Calculated properties

crystal	space group	system	method	calculated E_g [eV]
In3Ga5Se4S4	Pm	two-dimensional structure, 2 ML	HSE06+D3(BJ)	2.23